WSiAs in #129 by DFT-PBEsol => in-plane ρ_0 × λ (⊥ c) 11.41 10⁻¹⁶ Ω m², (ρλ)_c 13.45 10⁻¹⁶ Ω m², ν_VRH 0.301, polycrystalline longitudinal sound velocity 5.347 km/s, polycrystalline shear wave velocity 2.855 km/s, Debye temperature (elastic) 383.3 K
TiTaAl2 in #123 by DFT-PBEsol => in-plane ρ_0 × λ (⊥ c) 9.803 10⁻¹⁶ Ω m², (ρλ)_c 10.33 10⁻¹⁶ Ω m², ν_VRH 0.287, polycrystalline longitudinal sound velocity 5.687 km/s, polycrystalline shear wave velocity 3.107 km/s, Debye temperature (elastic) 408.8 K